{"formula": "hydroxyl-covered α-Al₂O₃(0001) bearing 5.1 bridging and 5.1 terminal OH per nm²", "case": "surface O atom (bonded to 2 H; accepting an H bond from O, donating an H bond to F, donating an H bond to O; 0.2 Å above the adsorbate-free surface's top heavy atom) beside reacted HF (split into F (on Al) and H2O (with OH from the slab, with no bond to the surface)), adsorbate coverage of 0.73 per nm²", "xc": "HSE06 ΔSCF on r²SCAN+rVV10 geometries", "remark": "its lab check passed, but had no case like this; other products may be lower", "BE(O 1s) relative to E_vac of the surface prior to adsorption (single-line experimental calibration) [eV]": 538.58, "O 1s CLS relative to the substrate component [eV]": 2.09}
{"formula": "regular O atom near the interface of Al2O3 on cation-terminated In0.5Ga0.5As(001)", "case": "0.5 Å into the amorphous Al2O3 from interface 1, the upper cation-terminated (001) face of In0.5Ga0.5As against Al2O3, total charge +1, reaction: H in a bond of the channel → H on the interface's O", "xc": "HISS + transition-state theory with a kT/h prefactor", "remark": "one path at one site in one model; the bonds that change differ from those named; the products have a lower arrangement; not checked against measurements", "log10 kr (s⁻¹, ZPE-corrected, T = 125 °C)": 8.1, "log10 kr (s⁻¹, ZPE-corrected, T = 400 °C)": 10.3}
{"formula": "gaseous Co(acac)(CO)⁺", "case": "quartet, cation of: (acetylacetonato)(carbonyl)cobalt", "xc": "r²SCAN-D4//ωB97X-D3(BJ)", "E_elec(S = 1/2) − E_elec(S = 3/2) [eV]": 0.11}
{"formula": "Al at the Ge site of monolayer GeS in its puckered, phosphorene-type phase (free-standing)", "xc": "rev-vdW-DF2", "remark": "its spin or shape changed in this method; such values missed their lab check", "ε(+/0) − Ev [eV]": 0.76, "Ec − ε(+/0) [eV]": 0.90, "vacuum-referenced (+1/0) charge transition level [eV]": -4.40}
{"formula": "ferroelectric LiNbO3", "sg": "R3c", "case": "interstitial Pd", "xc": "DFT-r2SCAN", "remark": "the spin is unsure; a lower state may be missing; the guest may have taken a host atom's site", "number of unpaired electrons (q = +4)": 0.0, "number of unpaired electrons (q = +3)": 1, "number of unpaired electrons (q = +2)": 2, "number of unpaired electrons (q = 0)": 0.0, "m_loc(Pd), q = +3, PAW-sphere projection [μB]": 0.60, "m_loc(Pd), q = +2, PAW-sphere projection [μB]": 1.30}
{"formula": "amorphous Si3N4 with 4.3 NH2 and 4.3 NH per nm²", "case": "reaction N-H* + SiH3(NiPr2) → N-SiH3* + HNiPr2 (first ligand exchange), periodic cell with a 1.16 nm² cross section", "xc": "r²SCAN+rVV10", "remark": "not checked against measurements; one patch of a glass that a learned potential made", "E_ads before reaction (negative = bound) [eV]": -0.71}
{"formula": "loss of one H atom from adsorbed CH₂CNH to the Pt(111) surface, leaving CHCNH* and H*", "xc": "optB88-vdW//rev-vdW-DF2", "remark": "the same calculation in rev-vdW-DF2 missed its lab check", "activation energy (Ea) relative to the adsorbed reactant state [eV]": 0.81, "energy of the activated complex relative to the reactant in the gas phase [eV]": -1.09}
{"formula": "polar orthorhombic (Pca21) HfO2 with Sr on 3.12% of the cation sites and Ta on 6.25% of the cation sites", "case": "stress-free, one quasi-random Hf29Ta2SrO64 cell, uniform polarization reversal through the tetragonal structure", "xc": "DFT-PBEsol", "remark": "the same calculation in r2SCAN+rVV10 missed its lab check; real films switch at far lower fields", "forward intrinsic coercive field (maximum-slope estimate from the switching path) [MV/cm]": 16.3, "Ec (intrinsic, max. path slope, backward) [MV/cm]": 16.2}
{"formula": "amorphous HfO2 with 6.7 OH per nm²", "case": "gain peak (mostly the O-H stretch of OH bonded to two Hf) in the infrared difference spectrum (after less before, reacting groups only, field normal to the surface, 20 cm-1 line width) of the step O-H* + MoO2Cl2 → O-MoO2Cl* + HCl, 1.2 nm² cell", "xc": "r²SCAN+rVV10", "remark": "not checked against measurements; one small patch, and a learned potential made the glass; the product may have lower forms", "IR intensity gained per cell (single-line equivalent at equal height) [km/mol]": 5.0}
{"formula": "cubic yttrium sesquioxide", "case": "silicon-silicon pair (Si_Y–Si_Y), charge +1, spin 1/2, on the Y site with 6 O at a mean 2.28 Å and the Y site with 6 O at a mean 2.28 Å, about C1 symmetry, nucleus: O with 4 Y at 2.24 to 2.29 Å, 4.23 Å from the atom with the most spin", "xc": "DD-PBE0 on HSE06 geometries", "remark": "this charge is never the stable one", "Fermi contact hyperfine coupling a_iso of ¹⁷O [MHz]": -16.1, "anisotropic part b of the ¹⁷O hyperfine interaction (A∥ = a_iso + 2b) [MHz]": -3.30, "¹⁷O quadrupole coupling constant [MHz]": -1.07, "Voronoi atomic spin population ρ [electrons]": 0.062}
{"formula": "β-gallium sesquioxide", "sg": "No. 12", "case": "substitutional mercury impurity at the gallium site, charge 0, spin 1/2, on the Ga site with 6 O at a mean 2.00 Å, about C1 symmetry, nucleus: O with 3 Ga at 1.87 to 2.10 Å and 1 Hg at 2.23 Å, 2.23 Å from the atom with the most spin", "xc": "DFT-HSE06", "Fermi contact hyperfine coupling a_iso of ¹⁷O [MHz]": -40.5, "anisotropic part b of the ¹⁷O hyperfine interaction (A∥ = a_iso + 2b) [MHz]": -24.4, "¹⁷O quadrupole coupling constant [MHz]": -2.44, "EFG asymmetry (Vxx − Vyy)/Vzz": 0.69, "Voronoi atomic spin population ρ [electrons]": 0.141, "PAW-sphere s spin population of the atom [electrons]": 0.006}
{"formula": "surface reaction Ru(acac)3(ads) → Ru(acac)2(ads) + acac(ads) on Ru(0001) at an initial Si coverage of 12.6 nm⁻²", "case": "1.59 nm² cell, acac: acetylacetonate", "xc": "rev-vdW-DF2", "remark": "this method missed its lab check on clean surfaces' barriers; the surface itself rearranges; an adsorbed state may be short-lived; the layer has a lower arrangement that the search missed; the search may have missed a lower arrangement of the layer; the path may rise further; only an estimate, as no saddle converged", "activation energy (Ea) relative to the adsorbed reactant state [eV]": 0.60}
{"formula": "bare (100) face of Si₀.₅Ge₀.₅ reconstructed into a p(2×2) pattern of tilted dimers", "case": "one impact of a neutral 35 eV Ar atom, incident along the normal, aimed at a point 0.1 Å from the highest atom, which is Ge, on a line that passes 0.09 Å from Ge at the top and 1.84 Å from Ge 1.7 Å below the top, slab at 0 K, at the moment of the greatest force on the projectile", "xc": "RPBE on r²SCAN geometries", "remark": "not checked against measurements; one trajectory, not a mean", "PE vs. resting slab + distant projectile [eV]": 22.67}
{"formula": "Si(100)-(2×1) in the aligned arrangement of NH₂ and H, one of each per dimer, the NH₂ all on the same side of the row", "case": "recoil ejection of H from the surface, PKA: H with 1 H–Si bond to the surface, depth from topmost atom: 0.89 Å, direction: outward normal, cell: 1.18 nm², temperature: 0 K", "xc": "r²SCAN molecular dynamics", "remark": "this method missed its lab check on differences between elements' cohesive energies; from the kinematics of one elastic head-on hit from behind, so not a sputtering threshold", "minimum He ion energy needed to transfer the threshold recoil energy [eV]": 5.58, "minimum Ne ion energy needed to transfer the threshold recoil energy [eV]": 19.8, "minimum Ar ion energy needed to transfer the threshold recoil energy [eV]": 37.4, "minimum Kr ion energy needed to transfer the threshold recoil energy [eV]": 76.4, "minimum Xe ion energy needed to transfer the threshold recoil energy [eV]": 119, "electron beam energy at the knock-on threshold [keV]": 1.65}
{"formula": "layered hexagonal (held flat) GaN with Ca on 16.7% of the cation sites and Ti on 16.7% of the cation sites", "case": "clamped to the wurtzite phase's (0001) plane at 0% biaxial strain, one quasi-random Ga32Ca8Ti8N48 cell", "xc": "r²SCAN+rVV10", "average effective coordination number of N": 3.0, "d_mean(N), bond length [Å]": 1.901}
{"formula": "(101)-oriented alpha-cristobalite SiO₂ with a silanol number of 4.9 OH/nm2 (all single silanols)", "case": "reaction O-AlEt2* + H2 → O-AlHEt* + C2H6 (co-reactant's ligand exchange; following O-H* + AlEt3 → O-AlEt2* + C2H6; the grafted Al is bonded to one O and one OH of the surface), periodic cell with a 1.63 nm² cross section", "xc": "HSE06-D3(BJ)//r²SCAN+rVV10", "theoretical initial band gap Eg of the thin slab with its surface states [eV]": 5.11, "position of the slab's highest filled level on the vacuum scale prior to the reaction step [eV]": -6.53, "slab LUMO energy relative to vacuum before the reaction step [eV]": -1.42, "theoretical gap between the highest occupied and lowest unoccupied levels of the thin slab at the transition state (surface states included) [eV]": 5.41, "theoretical final-state band gap Eg of the thin slab (with surface states, without any gas-phase product) [eV]": 5.59, "top of the slab's occupied states referenced to vacuum after the step once any gaseous product has left [eV]": -7.06}
{"formula": "aqueous-phase Ge–H bond breaking induced by NH₂O⁻ in the GeH₂(SiH₃)–H cluster representing SiGe", "case": "3 additional explicit H₂O, etchant at 1 mol L⁻¹, associative reaction path", "xc": "ωB97M-V/SMD//B3LYP-D4", "remark": "this method missed its lab check; in ωB97M-V/SMD it lies below a neighboring minimum, so is no barrier from that side", "free energy of the Ge–O bond-forming transition state TS1 relative to the isolated reactants at 25 °C [kJ/mol]": 75.4}
{"formula": "the gas-phase abstraction Rh(C2H4)2(acac) + O → Rh(CH3C(O)CHC(CH2)O)(C2H4)2 + OH", "case": "acac: acetylacetonate", "xc": "PBE0-D3(BJ)//ωB97X-D3(BJ)", "remark": "the same calculation in ωB97M-V missed its lab check on activation energies", "ΔH‡(298 K) relative to separated reactants on the triplet surface [kJ/mol]": -3.5}
{"formula": "a-In-Ga-O (cation ratio In:Ga = 3:1)", "case": "O atom (bonded to 1 In and 2 Ga; 2.80 Å from the defect) at interstitial H (charge -1; as a hydroxyl; nearest metals Ga at 2.3 Å, Ga at 2.4 Å, In at 2.8 Å, In at 3.0 Å and In at 3.1 Å)", "xc": "DFT-r2SCAN", "remark": "not checked against measurements; a learned potential made the glass; it may ionize in a larger cell; metals trap two of the electrons, and in HSE06 such forms are almost never as stable as charge +1; without the cell's charged background, about 0.2 eV higher per unit of positive charge; with the core hole its sign may differ", "initial-state O 1s core-level binding energy shift relative to the O average in the defect-free film [eV]": 0.11, "defect-induced initial-state shift in the O 1s binding energy of the same atom [eV]": -0.24}
{"formula": "a-In-Zn-O (cation ratio In:Zn = 1:5)", "case": "In atom (bonded to 6 O; 3.64 Å from the defect) at an O vacancy holding one H (charge -1; as H on metal; the missing O was bonded to 4 Zn; nearest metals Zn at 1.9 Å, Zn at 1.9 Å, Zn at 2.0 Å, Zn at 2.5 Å and In at 3.0 Å)", "xc": "DFT-r2SCAN", "remark": "not checked against measurements; a learned potential made the glass; it may ionize in a larger cell; metals trap two of the electrons, and in HSE06 such forms are almost never as stable as charge +1; without the cell's charged background, about 0.2 eV higher per unit of positive charge; with the core hole its sign may differ", "initial-state In 1s core-level binding energy shift relative to the In average in the defect-free film [eV]": -0.51, "defect-induced initial-state shift in the In 1s binding energy of the same atom [eV]": -0.23}
{"formula": "pristine Cu(111)", "case": "one impact of a neutral 50 eV Ar atom, normal incidence, aimed 0.1 Å from the topmost Cu atom, impact parameters 0.10 Å to top-layer Cu and 1.36 Å to Cu lying 2.1 Å below the top, slab temperature 0 K, depth measured from the topmost host atom (negative above it)", "xc": "r²SCAN molecular dynamics", "remark": "one trajectory, not a mean", "substrate kinetic energy Ek at 501.3 fs [eV]": 5.79}
{"formula": "hafnium zirconate (HfZrO₄)", "sg": "No. 7", "case": "substitutional nitrogen impurity at the oxygen site, 2Hf+2Zr-coordinated O site (mean 2.19 Å), net spin polarization 0 μB in the +5 charge state and 1 μB in the +4 charge state, +5 state taken in its metastable configuration", "xc": "HISS", "remark": "it has rearranged away from the named sites; one charge is never the lowest (negative U); an unsure charge correction; a lower structure may be missing; such values missed their lab check", "FWHM at 0 K of the luminescence from electron capture by a centre of charge +5 [eV]": 0.61}
{"formula": "a-In-Zn-O (cation ratio In:Zn = 1:1)", "case": "Zn atom (bonded to 4 O at 1.88 to 2.07 Å), defect-free quenched configuration #6", "xc": "HSE06 on r²SCAN geometries", "remark": "such values missed their lab check; a learned potential made the glass", "⁶⁷Zn NMR quadrupolar coupling parameter C_Q [MHz]": -32.1}
{"formula": "a-In-Ga-O (cation ratio In:Ga = 1:2)", "case": "O atom (neighbours Ga at 1.84 Å (which has 4 O), Ga at 1.90 Å (5 O), Ga at 1.98 Å (5 O); 2.42 Å from the defect) at an O vacancy with two H 3.5 and 4.1 Å away (charge 0; as two H on metals; the missing O was bonded to 1 In and 2 Ga; the metals nearest to the vacant site are Ga at 2.0 Å, In at 2.0 Å, Ga at 2.3 Å, In at 3.0 Å and In at 3.5 Å)", "xc": "HSE06 on r²SCAN geometries", "remark": "such values missed their lab check; a learned potential made the glass", "¹⁷O NMR quadrupolar coupling parameter C_Q [MHz]": 5.19, "electric-field-gradient (EFG) asymmetry η": 0.47}
{"formula": "hexagonal gallium mononitride", "case": "cadmium-iron pair (Cd_Ga–Fe_Ga), charge 0, spin 2, about C1 symmetry, nucleus: Ga with 4 N at 1.93 to 1.95 Å, 3.23 Å from the atom with the most spin", "xc": "r²SCAN on HSE06 geometries", "remark": "the isotropic part lacks core polarization; in a test radical the isotropic part was over 25% off the all-electron value", "⁶⁹Ga isotropic hyperfine coupling [MHz]": 21.8, "axial hyperfine coupling constant b of ⁶⁹Ga (with A∥ = a + 2b) [MHz]": 2.07}
{"formula": "vapor-phase reaction Cp₂WH₂ + BCl₃ ⟶ Cp₂W(H)Cl + BHCl₂", "xc": "r²SCAN-D4//ωB97X-D3(BJ)", "remark": "not checked against measurements", "H(TS) − H(separated reactants) at 298 K on the singlet (S = 0) surface [kJ/mol]": 47.3}
{"formula": "the reaction HCOOH* → HCO* + OH* on Ir(211) precovered with 1.8 CH2CHCH2 per nm²", "case": "1.09 nm² cell", "xc": "harmonic transition-state theory on RPBE//rev-vdW-DF2", "log10 of the forward rate coefficient in s⁻¹ at 200 °C": 6.4, "log10 of the forward rate coefficient in s⁻¹ at 300 °C": 7.5, "log10 of the forward rate coefficient in s⁻¹ at 400 °C": 8.2, "common logarithm of the rate constant of the back reaction in s⁻¹ per site, at 300 °C and unit coverages": 0.5}
{"formula": "Aurivillius-phase strontium bismuth tantalum oxide", "sg": "No. 36", "case": "substitutional gallium impurity at the strontium site", "xc": "r²SCAN with HSE06 band edges", "remark": "such peaks were too low in GaN; this method missed its lab check on levels", "peak photon energy emitted if hole capture by the -1 charge state is radiative [eV]": 1.15}
{"formula": "interstitial Ru in amorphous SiBCN containing 8% H", "case": "net charge -1, Fermi energy at midgap, cell average over ground-state sites", "xc": "r²SCAN+rVV10 on r²SCAN geometries", "remark": "not checked against measurements; the glass is a bond-switching model; charge or spin leaves the guest in some cells; the guest binds to a flaw of the glass in some cells; the glass settled further in some cells", "E_sol vs. bulk Ru [eV]": 2.12, "formation energy with μ_Ru set to the energy of an isolated Ru atom [eV]": -4.55}
{"formula": "amorphous indium gallium zinc oxide with an atomic ratio of In:Ga:Zn = 1:2:1", "case": "O atom (bonded to 2 Ga and 2 Zn; 2.81 Å from the defect) at interstitial H (charge +1; as a hydroxyl; nearest metals Zn at 2.2 Å, Zn at 2.6 Å, Ga at 2.7 Å, Ga at 2.8 Å and In at 2.9 Å)", "xc": "DFT-r2SCAN", "remark": "such values missed their lab check; a learned potential made the glass", "¹⁷O NMR quadrupolar coupling parameter C_Q [MHz]": -2.54, "electric-field-gradient (EFG) asymmetry η": 0.73}
{"formula": "gas-phase ligand exchange AlH(CH3)2 + Si(CH3)3(N(CH3)2) → Al(N(CH3)2)(CH3)2 + SiH(CH3)3", "xc": "transition-state theory with Eckart tunneling on PBE0-D3(BJ)//ωB97X-D3(BJ)", "remark": "not checked against measurements; overstated, as the saddle lies below the reactants", "common logarithm of the high-pressure limiting rate coefficient in cm³ molecule⁻¹ s⁻¹ at 100 °C": -15.0, "common logarithm of the high-pressure limiting rate coefficient in cm³ molecule⁻¹ s⁻¹ at 200 °C": -15.3, "common logarithm of the high-pressure limiting rate coefficient in cm³ molecule⁻¹ s⁻¹ at 300 °C": -15.5, "common logarithm of the high-pressure limiting rate coefficient in cm³ molecule⁻¹ s⁻¹ at 400 °C": -15.6}
{"formula": "Mo substituting for Ru at the coincidence interface of RuAl(110) with Ta-terminated WC-type TaN(0001)", "case": "one solute atom per 1.51 nm², matched at 6:10 surface cells, rotated by 24.7°, TaN strained by 1.6% and -0.5%", "xc": "DFT-PBEsol", "remark": "the same calculation in r2SCAN missed its lab check; an idealized interface, with no sites tried inside the TaN; the conductor would break within itself first", "ΔW_sep per solute atom (Rice-Wang), solute on the TaN fracture surface, negative for embrittlement [eV]": 0.70}